Calculated properties

rhombohedral manganese metagermanate (MnGeO3) in R3c, -1.2% biaxial strain parallel to (0001) by PBE → strain perpendicular to the (0001) plane 1.036 %
monoclinic Pb4Mg4S7Se in Cm by PBEsol → mean atomic volume 26.9 Å³ per atom
tetragonal In3AsSb2 in I-4m2, +0.75% biaxial strain parallel to (100) by PBEsol → mean atomic volume 32.8 Å³ per atom
tetragonal cadmium indium selenide (CdIn2Se4) in P-42m, +0.5% biaxial strain parallel to (001) by r2SCAN → strain perpendicular to the (001) plane -0.579 %
monoclinic Li5SbO5 in C2/m, -1.5% [001] uniaxial strain by PBEsol (remark: doubtful) → hole eff. mass (directional harmonic avg.) 1.323 mₑ
SnCuO2, isolated sheet, uniaxial strain of +4.5% in the sheet plane, transverse to the shortest primitive vector by PBE (remark: doubtful) → E_vac − EF 5.17 eV
monoclinic InAl3O6 in Pm by PBEsol → electron band mass 0.34 mₑ
tetragonal WCrO6 in P4/mmm by PBEsol → compression modulus 236 GPa
rhombohedral CaTiNP in R3m, in the CaHfNP lattice by PBE → nearest-neighbor distance averaged over all atoms 2.417 Å, Ti-site bond length averaged over the 3 nearest neighbours 2.267 Å
PdPtNi in P3m1 by MACE-MPA-0 (machine-learned potential) → VRH shear modulus G 70.48 GPa, Young's modulus E in the Hill approximation 189.2 GPa, c11 315.7 GPa, c12 154.0 GPa, c13 136.0 GPa, c33 315.7 GPa
trigonal Sb3Se2S in P-3m1 by PBE+D3 (remark: doubtful) → average DOS within approximately ±0.2 eV of the Fermi level 0.451 states/eV per atom
trigonal HfSnSi2O8 in P3, at a pressure of 4 GPa by HSE06@PBE → calculated band gap 5.37 eV
monoclinic ZrW2Mo in P2/m, +4.5% [001]/[010] shear strain by PBE → average DOS within approximately ±0.2 eV of the Fermi level 0.796 states/eV per atom, average Fermi velocity 4.855 10⁵ m/s, strain energy 8.352 meV/atom, τ 3.427 GPa
MgTi4O8 in R-3m, -1.6% biaxial strain in the (0001) plane by MACE-MPA-0 (machine-learned potential) → strain energy 5.802 meV/atom, mean in-plane stress σ∥ (positive = tensile) -5.069 GPa
tetragonal SrAl2TiO6 in I-42m by MACE-MPA-0+D3(BJ) (machine-learned potential) → lowest zone-centre optic mode frequency (negative when imaginary) -305.9 1/cm
TaNbMo4P6 in Cm, -1.5% biaxial strain in the (100) plane by PBEsol → mean atomic volume 14.3 Å³ per atom
rhombohedral In2Ga2AlP5 in R3m, at a pressure of 1.5 GPa by PBE+D3(BJ) → mean atomic volume 22.0 Å³ per atom
orthorhombic EuAlF4Cl in Pmmn by PBE+U → largest atomic spin magnetic moment 6.740 Bohr magnetons
super-tetragonal bismuth ferrite by PBE (remark: not the ground state) → net magnetization 0.98 Bohr magnetons per atom; vs measured: BiFeO3 (perovskite): saturation moment per atom = 0.01 μB (in a saturating field, 5 K, weak ferromagnetism of canted antiferromagnet, epitaxial film, SQUID magnetometry)
SrCaFeNbO6 in F-43m by PBE (remark: not the ground state; doubtful) → net magnetization 0.49 Bohr magnetons per atom
LiNiO2 in P4/mmm, +1.5% biaxial strain in the (110) plane, other dimensions held by PBE → average DOS within approximately ±0.2 eV of the Fermi level 0.730 states/eV per atom, average Fermi velocity 3.355 10⁵ m/s, spin polarisation of the electronic states near the Fermi level -14.80 %, largest atomic spin magnetic moment 0.195 Bohr magnetons, strain energy 4.345 meV/atom
rhombohedral V2CO in R-3m, +2% biaxial strain parallel to (0001) by r2SCAN (remark: doubtful: it includes the strain energy of another functional's geometry) → strain energy 3.993 meV/atom
hexagonal La2ScAlO6 in P-6m2 by HSE06 → calculated band gap 4.94 eV
hexagonal Cu2FeSe3 in P-6m2 by PBE (remark: not the ground state) → calculated band gap 0.00 eV
Li2AlGa2As in P3m1 by PBEsol → formation energy -0.26 eV/atom
rhombohedral ZnGePAs in R3m by PET-OMat-S (machine-learned potential) (remark: without LO-TO splitting) → highest optical phonon frequency at Γ 316 1/cm
orthorhombic tantalum pentoxide (Ta2O5) in Pmm2 by PBEsol → electron band mass 0.57 mₑ
trigonal In3GaAl2N6 in P3m1 by PBE → electron band mass 0.09 mₑ
orthorhombic Tl2TaNbS5O in Pmmm, at a pressure of 3 GPa by PBE → calculated band gap 0.00 eV
orthorhombic AgSi4 in Fmmm by PBEsol → mean atomic volume 17.3 Å³ per atom
HfGe2TiO8 in C2/m, -2% biaxial strain in the (010) plane by r2SCAN → mean atomic volume 10.1 Å³ per atom
rhombohedral Al3GaH12 in R-3m by HSE06@PBE → calculated minimum direct band gap 4.304 eV